First-principles data

| compound | symmetry | functional | DOS within ~0.2 eV of EF [states/eV per atom] |
|---|---|---|---|
| ZrHfCSb | P63mc, No. 186 | LDA | 0.479 |